Calculated properties

trigonal HfTi₅C₃ [P31m, #157] | PET-OMAD-S (machine-learned potential) (remark: without LO-TO splitting) | highest phonon wavenumber at q = 0 (without LO–TO splitting): 675 cm-1
monoclinic Fe₆Co₄NiPd [C2/m, #12] | DFT-HSE06 (remark: doubtful: it relaxed to a cell whose proportions differ from the given one's by over 8%) | formation energy from the elements: -0.35 eV atom⁻¹
monoclinic Ca₂Sn₃O₈ [C2/m, #12], -2% uniaxial strain along [010] | DD-r2SCANH | calculated band-gap energy: 5.87 eV
LuInTe2 [R3m] | DFT-r2SCAN | formation energy from the elements: -1.06 eV atom⁻¹